DFT results

r2SCAN run on CoRuNi2 (space group C2/m) finished: electronic density of states near the Fermi level (within about 0.2 eV) = 1.100 states/eV per atom, average Fermi velocity = 2.983 10⁵ m/s, degree of spin polarisation around EF = -39.38 %, maximum spin magnetic moment on a single atom = 1.928 μB
PBE run on VSSe (space group P63mc, #186) finished: electronic density of states near the Fermi level (within about 0.2 eV) = 0.773 states/eV per atom
LDA run on Rh (space group Fm-3m) finished: electronic density of states near the Fermi level (within about 0.2 eV) = 1.223 states/eV per atom, average Fermi velocity = 6.406 10⁵ m/s
PBE run on TiPd3Al2 (space group P-3m1), on the lattice of TiNi3Al2 finished: electronic density of states near the Fermi level (within about 0.2 eV) = 0.323 states/eV per atom
r2SCAN run on rock-salt hafnium(III) nitride, (001) in-plane biaxial strain of -1.5% finished: electronic density of states near the Fermi level (within about 0.2 eV) = 0.286 states/eV per atom, average Fermi velocity = 11.34 10⁵ m/s, average of the two in-plane principal stresses (tension taken as positive) = -11.65 GPa
PBE+D3(BJ) run on HfPtSe4 (space group C2/m) (remark: doubtful) finished: electronic density of states near the Fermi level (within about 0.2 eV) = 0.139 states/eV per atom
LAK run on Co2PdPtCu4 (space group P4mm), at 5 GPa finished: electronic density of states near the Fermi level (within about 0.2 eV) = 0.490 states/eV per atom, degree of spin polarisation around EF = -41.36 %, maximum spin magnetic moment on a single atom = 2.103 μB
LDA run on NbTi2Ge6 (space group C222, #21) finished: electronic density of states near the Fermi level (within about 0.2 eV) = 0.329 states/eV per atom
LDA run on VHfSe4 (space group P-3m1, #164) finished: electronic density of states near the Fermi level (within about 0.2 eV) = 0.431 states/eV per atom, degree of spin polarisation around EF = 34.86 %, maximum spin magnetic moment on a single atom = 0.973 μB
PBEsol run on BiTh2N2 (space group I4/mmm, #139), under an applied pressure of 1 GPa finished: electronic density of states near the Fermi level (within about 0.2 eV) = 0.172 states/eV per atom
r2SCAN run on CrMnBi2 (space group Pnnm) finished: electronic density of states near the Fermi level (within about 0.2 eV) = 0.375 states/eV per atom, degree of spin polarisation around EF = 33.41 %, maximum spin magnetic moment on a single atom = 3.872 μB
WC run on PbBaH4 (space group P-6m2, #187) finished: electronic density of states near the Fermi level (within about 0.2 eV) = 0.050 states/eV per atom
BLYP run on SnInAu6 (space group P4/mmm, #123) finished: electronic density of states near the Fermi level (within about 0.2 eV) = 0.389 states/eV per atom
PBEsol run on rutile molybdenum(IV) oxide finished: electronic density of states near the Fermi level (within about 0.2 eV) = 0.535 states/eV per atom, degree of spin polarisation around EF = 32.06 %, maximum spin magnetic moment on a single atom = 1.605 μB
PBEsol run on Ni4PtFe (space group P3m1, #156), (0001) in-plane biaxial strain of -1% finished: electronic density of states near the Fermi level (within about 0.2 eV) = 1.365 states/eV per atom, degree of spin polarisation around EF = -72.16 %, maximum spin magnetic moment on a single atom = 2.484 μB, total energy per atom referenced to zero strain = 3.241 meV/atom, average of the two in-plane principal stresses (tension taken as positive) = -4.875 GPa
r2SCAN run on TaZrPb2O6 (space group P4/mmm, #123) finished: electronic density of states near the Fermi level (within about 0.2 eV) = 0.392 states/eV per atom
PBE run on NbVO4 (space group Cmmm, #65), under an applied pressure of 4 GPa finished: electronic density of states near the Fermi level (within about 0.2 eV) = 0.555 states/eV per atom, degree of spin polarisation around EF = 82.41 %, maximum spin magnetic moment on a single atom = 1.462 μB
LDA run on Al5CuAg4 (space group P-6m2, #187), under uniaxial strain of -1.5% in the [0001] direction finished: electronic density of states near the Fermi level (within about 0.2 eV) = 0.270 states/eV per atom
vdW-DF-cx run on HgY (space group Pm-3m, #221), (001) in-plane biaxial strain of -1% finished: electronic density of states near the Fermi level (within about 0.2 eV) = 1.173 states/eV per atom, average Fermi velocity = 3.076 10⁵ m/s, total energy per atom referenced to zero strain = 1.162 meV/atom, average of the two in-plane principal stresses (tension taken as positive) = -0.653 GPa
PBEsol run on Sr2RuNbO6 (space group I4/m), -0.75% biaxial strain in the (001) plane finished: electronic density of states near the Fermi level (within about 0.2 eV) = 0.330 states/eV per atom, degree of spin polarisation around EF = -72.13 %, maximum spin magnetic moment on a single atom = 0.749 μB, total energy per atom referenced to zero strain = 1.831 meV/atom, average of the two in-plane principal stresses (tension taken as positive) = -2.739 GPa
LDA run on PtCoW2 (space group Pmm2, #25), under an applied pressure of 8 GPa finished: electronic density of states near the Fermi level (within about 0.2 eV) = 0.537 states/eV per atom, average Fermi velocity = 4.721 10⁵ m/s
LDA run on SnCu3 (space group P-6m2, #187), constrained to the Au3Sn lattice finished: electronic density of states near the Fermi level (within about 0.2 eV) = 0.368 states/eV per atom
LDA run on HfTe2 (hafnium(IV) telluride) (space group P-3m1, #164) finished: electronic density of states near the Fermi level (within about 0.2 eV) = 0.309 states/eV per atom, average Fermi velocity = 5.225 10⁵ m/s
PBE run on Nd2Zn3Tl3 (space group Pmmm), +0.8% biaxial strain in the (010) plane finished: electronic density of states near the Fermi level (within about 0.2 eV) = 1.299 states/eV per atom, degree of spin polarisation around EF = 39.34 %, maximum spin magnetic moment on a single atom = 3.182 μB, total energy per atom referenced to zero strain = 0.552 meV/atom, average of the two in-plane principal stresses (tension taken as positive) = 0.410 GPa
r2SCAN+rVV10 run on SnYPBr (space group R3m, #160) finished: electronic density of states near the Fermi level (within about 0.2 eV) = 0.712 states/eV per atom, average Fermi velocity = 2.900 10⁵ m/s
LDA run on ReTe2 (rhenium ditelluride), 2D sheet finished: electronic density of states near the Fermi level (within about 0.2 eV) = 0.803 states/eV per atom
revTPSS run on ordered Sn2.5Ge0.5C2 (space group R3m, #160) finished: electronic density of states near the Fermi level (within about 0.2 eV) = 0.307 states/eV per atom
WC run on PbCo (space group Pm-3m, #221) finished: electronic density of states near the Fermi level (within about 0.2 eV) = 0.756 states/eV per atom, average Fermi velocity = 3.819 10⁵ m/s, degree of spin polarisation around EF = -22.54 %, maximum spin magnetic moment on a single atom = 0.952 μB
r2SCAN+D4 run on AlBP2 (space group P-3m1, #164) finished: electronic density of states near the Fermi level (within about 0.2 eV) = 0.286 states/eV per atom
PBEsol run on AlNi2PtIr4 (space group R-3m, #166) finished: electronic density of states near the Fermi level (within about 0.2 eV) = 1.331 states/eV per atom
PBE run on Sn4As3 (space group R-3m, #166) (remark: doubtful) finished: electronic density of states near the Fermi level (within about 0.2 eV) = 0.358 states/eV per atom
SCAN run on NbO2 (space group I41/amd) finished: electronic density of states near the Fermi level (within about 0.2 eV) = 0.237 states/eV per atom